Calculated properties

r2SCAN gives an O atom (bonded to 1 In, 1 Ga and 2 Zn; 2.95 Å from the defect) at an O vacancy (charge +2; the missing O was bonded to 2 In and 1 Zn; nearest metals Zn at 2.1 Å, In at 2.2 Å, In at 2.4 Å, Ga at 3.1 Å and Ga at 3.4 Å) in amorphous form of InGaZnO₄ (remark: not checked against measurements; a learned potential made the glass; without the cell's charged background, about 0.2 eV higher per unit of positive charge; with the core hole its sign may differ) an initial-state O 1s binding-energy shift (relative to its element's mean in the defect-free film) of 0.14 eV and an initial-state O 1s binding-energy shift (relative to the same atom without the defect) of 0.14 eV.